DFT results

r²SCAN gives O6 Sr1 Te1 Zr1 (space group P312, trigonal) (remark: signs depend on the cell's orientation) an ions' part of the Pockels coefficient (r22) of -2.05 pm/V and an ions' part of the Pockels coefficient (r41) of 0.74 pm/V.

HSE06 with spin–orbit coupling gives p-type carriers in Hf1 Pd1 Si1 (space group Pnma, orthorhombic) a Seebeck coefficient at 600 K (doping 1e+18 per cm³) of -1 μV/K, a Seebeck coefficient at 600 K (doping 1e+19 per cm³) of 1 μV/K, a Seebeck coefficient at 600 K (doping 1e+20 per cm³) of 18 μV/K and a Seebeck coefficient at 600 K (doping 1e+21 per cm³) of 60 μV/K.